Computed values

1. amorphous GaZnO_x (Ga/Zn = 2/1), O atom (bonded to 1 Ga and 2 Zn at 1.85 to 1.94 Å), quenched sample no. 8, free of defects: DFT (r2SCAN) (remark: such values missed their lab check; a learned potential made the glass) ¹⁷O quadrupole coupling C_Q (eQV_zz/h) 4.93 MHz, quadrupole asymmetry parameter η 0.43
2. amorphous GaZnO_x (Ga/Zn = 5/1), O atom (bonded to 3 Ga; 3.99 Å from the defect) (the lower in coupling of 2 such) at interstitial H (charge +1; as a hydroxyl; nearest metals Ga at 2.3 Å, Ga at 2.4 Å, Ga at 2.5 Å, Ga at 2.6 Å and Ga at 3.4 Å): DFT (r2SCAN) (remark: such values missed their lab check; a learned potential made the glass; includes a lasting rearrangement of the glass) ¹⁷O quadrupole coupling C_Q (eQV_zz/h) 4.83 MHz, quadrupole asymmetry parameter η 0.38